Computed values

Ba₇LuTa₁₆O₄₈ (Cm, no. 8) | B3LYP | crystal density: 7.05 g/cc | energy relative to the most stable decomposition products: 36 meV atom⁻¹
CsSb2S4 (P-1) | HSE06 | calculated direct band gap: 2.31 eV
beta-tungsten monoboride, dilute limit of P doping | r2SCAN | dissolution energy of phosphorus: 1.94 eV | ΔH_sol(P) at saturation: 2.72 eV | change in supercell volume due to one P atom: 6.4 Å³
Co₁₃Ga₃ (Amm2, no. 38), dilute limit of Cu doping | r2SCAN | dissolution energy of copper: 0.17 eV | ΔH_sol(Cu) at saturation: 0.17 eV | change in supercell volume due to one Cu atom: -2.3 Å³ | heat of solution at saturation minus that from the element: 0.00 eV